First-principles data

Crystal & Space group & System & Functional & Calculated HOMO-LUMO gap [eV] \\
\hline
orthorhombic ordered Si₀.₅Sn₀.₅ & Pmm2 & neutral Oᵢ, 24-atom simulation cell & GGA-PBEsol & 0.000 \\
tetragonal Cu₂ZnGeTe₄ & I-42m & Pt_Cu, substituted fraction x = 1/10 & r²SCAN & 0.000 \\
stannite Cu₂HgSiTe₄ & I-42m & Ag_Si, substituted fraction x = 1/5 & optB88-vdW & 0.000 \\
monoclinic Ga₂AlNP₂ & Cm & neutral Al_P (site 2 of 4), 36-atom simulation cell & HSE & 0.000 \\